Task: estimate the r2SCAN+U result for monoclinic Ni1 O7 P2 (P2₁, #4).
Answer: Ni-site Vzz -2.55 ×10²¹ V/m², ηQ(Ni) 0.79, absolute value of eQV_zz/h at the nickel nucleus 9.98 MHz and maximum nickel nuclear quadrupole resonance (NQR) frequency 5.48 MHz

Q: What does r2SCAN shifted to the HSE06 gap give for Na2ZnH4 (Pnma)?
A: The threshold energy for direct absorption of 1 per micrometer is 5.17 eV, the calculated energy difference ΔE (absorption onset minus band gap) is 0.52 eV, the threshold energy for direct absorption of 10 per micrometer is 5.71 eV, the direct-transition absorption coefficient α(589 nm) is 0.00 per μm and the theoretical maximum power conversion efficiency of a 0.5 μm thick solar cell from direct absorption is 0.0 %.

Q: What does r2SCAN+rVV10 give for trigonal Ba3 S2 Se1 (P3̄m1, #164)?
A: The G-modulus is 25.5 GPa, the elastic modulus is 64.2 GPa, the transverse contraction ratio is 0.26, the crystal density is 4.55 g/cc, the bulk modulus −V(∂P/∂V) is 44.5 GPa and the universal anisotropy index A^U is 1.0.

Q: What does DFT (r2SCAN) give for orthorhombic Ga1 Rh1 Ti2 (Cmmm, #65)?
A: The density of states at the Fermi level is 0.63 per eV per atom.